DFT results

At the r2SCAN level, a neutral Ba-site vacancy (V_Ba) (site 1 of 2) in trigonal InFe₂Ba₃O₉ [#164] (30-atom simulation cell) (remark: doubtful) shows a spin polarisation near the Fermi level of -18.21 %. According to PBEsol, Fe substituting for Ti (6-fold site) in TiO [P-62m] (1 in 18) has a spin polarisation near the Fermi level of 0.99 %, a net spin moment of the cell of 4.546 μB and a largest spin moment on one atom of 3.199 μB. At the r2SCAN level, Ge substituting for Al in V6AlSn [Pm-3] (1 in 4) shows a spin polarisation near the Fermi level of -23.17 %, a net spin moment of the cell of 9.346 μB and a largest spin moment on one atom of 0.336 μB. According to PBEsol, a (110) film of Co2AlSi (about 8 Å thick (on the ordered crystal's own axes), with In for the outermost Al) (remark: doubtful) has a spin polarisation near the Fermi level of -12.06 %. At the PBEsol level, a monoclinic Al₄Cu₅Co(010) slab [#12] (d_slab = 4.0 Å) shows a spin polarisation near the Fermi level of -2.87 % and a largest spin moment on one atom of 0.606 μB. At the SCAN+rVV10 level, a neutral Zn-on-Ta antisite in TaMn4Zn [F-43m] (24-atom cell) shows a spin polarisation near the Fermi level of 32.58 %. At the HSE06 level, FeNi2GeO6 [R3] shows a spin polarisation near the Fermi level of 100 % and a largest spin moment on one atom of 4.132 μB. According to PBEsol, a cubic RuMnCrSb(110) slab [#216] (d_slab = 6.5 Å) (remark: doubtful: the cells may be in different spin or electronic states, so their differences needn't come from the stated change) has a spin polarisation near the Fermi level of 10.79 %. At the r2SCAN level, trigonal Fe₂ScBa₃O₉ [#164] (remark: doubtful) shows a spin polarisation near the Fermi level of 54.59 %. At the r²SCAN+rVV10 level, the (10-11) surface of ScCr6Ge6 [P6/mmm] (7.6 Å film) (remark: doubtful) shows a spin polarisation near the Fermi level of -3.53 % and a largest spin moment on one atom of 3.047 μB. According to r2SCAN, tetragonal CuCe₂O₄ [#139] has a spin polarisation near the Fermi level of 83.98 % and a largest spin moment on one atom of 0.679 μB. According to HSE06, an orthorhombic Ni₃CoFe₂(010) slab [#65] (d_slab = 10.4 Å) (remark: doubtful) has a spin polarisation near the Fermi level of -41.73 %.